Computed values

[r2SCAN with semicore states] amorphous InGaZnO4 (cooled at 270 K/ps), Ga atom (bonded to 4 O at 1.80 to 1.88 Å), defect-free, quenched sample 5 (remark: such values missed their lab check; a learned potential made the glass): ⁷¹Ga quadrupole coupling constant (C_Q) = 15.3 MHz